Simulation summary

We ran r²SCAN+D3(BJ) on TeS2 (C2) (remark: doubtful: it relaxed to a cell whose proportions differ from the given one's by over 8%) and found that its directionally averaged hole effective mass (harmonic mean) is 0.463 m₀.

When a (100) slab of tetragonal RuPt4Pd3 (I4/mmm, tetragonal) (film thickness 9.7 Å) is calculated with PBEsol, the N(E) within ~0.2 eV of EF is 1.699 states/eV per atom.

We ran rev-vdW-DF2 on trigonal Zr6GeSb2 (P31m, trigonal) and found that its N(E) within ~0.4 eV of EF is 0.640 states/eV per atom.

We ran HSE03 on a (10-10)-oriented slab of GdPdSb (with a thickness of about 8 Å) and found that its largest single-site spin moment (m_max) is 7.111 μ_B.

We ran PBEsol on Al substituting for In in tetragonal SrIr2In2 (I4/mmm, tetragonal) (1 of 10 replaced) and found that its N(E) within ~0.4 eV of EF is 0.528 states/eV per atom.

When Hg substituting for Cu in chalcopyrite copper aluminum sulfide (with 10% mercury) is calculated with DD-RSH-CAM, the calculated widest gap in the density of states around EF is 2.285 eV, the calculated HOMO-LUMO energy gap ΔEHL is 0.854 eV, the total spin magnetic moment of the cell is 1 μ_B and the largest single-site spin moment (m_max) is 0.283 μ_B. In experiments on undoped CuAlS2 (chalcopyrite, I-42d), the band gap is 3.49 eV.

We ran HSE06 on the (10-11) surface of Ba2N (R-3m) (16.8 Å film) (remark: doubtful: it includes the strain energy of another functional's geometry) and found that its surface energy σ is 0.23 J/m².

We ran PBEsol on W substituting for Nb in rhombohedral Cr2TaNbC4 (R-3m, rhombohedral) (1 of 4 replaced) and found that its N(E) within ~0.4 eV of EF is 0.589 states/eV per atom, its spin polarization P close to the Fermi level is 34.50 % and its largest single-site spin moment (m_max) is 1.608 μ_B.

We ran vdW-DF3-opt1 on a (10-10) slab of rhombohedral Ti3N (R-3c, rhombohedral) (film thickness 7.3 Å) and found that its work function φ is 3.40 eV.

When a (001) slab of monoclinic CoPd2 (C2/m, monoclinic) (film thickness 11.9 Å) is calculated with PBEsol, the net magnetic moment μ is 0.89 Bohr magnetons per atom.

When monoclinic Sb5Se5S2 (C2/m, monoclinic) is calculated with PBEsol, the K0 is 36 GPa.

We ran PBEsol on a neutral missing O atom (site 3 of 3) in B-tantalum(V) oxide (28-atom simulation cell, Ta-rich chemical potentials) and found that its E_form is 2.39 eV.